First-principles data

[r2SCAN+rVV10] pristine TiN(100), reaction 2 C2H5S* → C4H10S* + S* at a full inhibitor layer of ethanethiol (bound by EtSH → C2H5S* + ½ H2; 5.0 per nm²), simulation cell cross-section 1.78 nm²: S–C separation at the saddle point for the bond that breaks = 2.59 angstrom, lower bound on the magnitude of the imaginary vibrational frequency at the transition state = 430 cm⁻¹, zero-point energy change from the reactant state to the transition state = -0.06 eV